Calculated properties

With r²SCAN on HSE06 geometries, we obtain for F on O's site next to a vacancy of O in α-quartz SiO2 (P3221) (charge 0, spin 1/2, about C1 symmetry, nucleus: O with 2 Si at 1.61 Å, 3.47 Å from the atom with the most spin) (remark: in a test radical the isotropic part was over 25% off the all-electron value) an isotropic ¹⁷O hyperfine coupling a of -12.8 MHz and an axial ¹⁷O hyperfine coupling b (A∥ = a + 2b) of -3.29 MHz.
With r²SCAN on HSE06 geometries, we obtain for a complex of interstitial N and interstitial N (Nᵢ–Nᵢ) in monoclinic hafnium(IV) oxide (P2₁/c, no. 14) (charge -1, spin 1/2, about Ci symmetry, nucleus: O with 3 Hf at 2.03 to 2.22 Å and 1 N at 2.18 Å, 2.18 Å from the atom with the most spin, mean of 2 alike) (remark: in a test radical the isotropic part was over 25% off the all-electron value) an isotropic ¹⁷O hyperfine coupling a of 1.62 MHz and an axial ¹⁷O hyperfine coupling b (A∥ = a + 2b) of 0.21 MHz.
With r²SCAN on HSE06 geometries, we obtain for a complex of Ge on the Al site and interstitial H (Ge_Al–Hᵢ) in sapphire (aluminum(III) oxide) (charge -1, spin 1/2, about C3 symmetry, nucleus: O with 3 Al at 1.80 to 1.90 Å, 2.46 Å from the atom with the most spin, mean of 3 alike) (remark: in a test radical the isotropic part was over 25% off the all-electron value) an isotropic ¹⁷O hyperfine coupling a of -53.8 MHz and an axial ¹⁷O hyperfine coupling b (A∥ = a + 2b) of -10.5 MHz.
Calculations on a complex of Al on the Ga site and a Zn-on-Ga antisite defect (AlGa–ZnGa) in InGaZnO₄ (indium gallium zinc oxide) (P2/m, no. 10) (Ga and Zn ordered in rows, charge 0, spin 1/2, about Cs symmetry, nucleus: O with 1 Al at 1.93 Å and 3 Zn at 1.99 to 2.00 Å, 2.51 Å from the atom with the most spin) with r²SCAN on HSE06 geometries (remark: in a test radical the isotropic part was over 25% off the all-electron value) yield an isotropic ¹⁷O hyperfine coupling a of -18.7 MHz and an axial ¹⁷O hyperfine coupling b (A∥ = a + 2b) of -20.2 MHz.
Calculations on Sc on the In site (ScIn) in bixbyite diindium trioxide (charge +1, spin 1/2, on the In site with 6 O at a mean 2.19 Å, about C1 symmetry, nucleus: O with 3 In at 2.10 to 2.28 Å and 1 Sc at 2.17 Å, 2.67 Å from the atom with the most spin) with PBEsol on HSE06 geometries yield an isotropic ¹⁷O hyperfine coupling a of -4.20 MHz, an axial ¹⁷O hyperfine coupling b (A∥ = a + 2b) of -19.0 MHz, a quadrupole coupling eQVzz/h of ¹⁷O of -3.47 MHz and a net spin on the atom (in its Voronoi cell) of 0.120 electrons.
Calculations on Cu on Zr's site in monoclinic ZrO2 (P21/c) (charge -2, spin 1/2, about C1 symmetry, nucleus: O with 1 Cu at 1.94 Å and 2 Zr at 2.01 to 2.11 Å, 1.94 Å from the atom with the most spin) with HSE06 hybrid DFT yield an isotropic ¹⁷O hyperfine coupling a of -45.1 MHz, an axial ¹⁷O hyperfine coupling b (A∥ = a + 2b) of -11.3 MHz, a quadrupole coupling eQVzz/h of ¹⁷O of -2.14 MHz, a field-gradient asymmetry η of 0.30, a net spin on the atom (in its Voronoi cell) of 0.065 electrons and a net s spin on the atom (in its PAW sphere) of 0.005 electrons.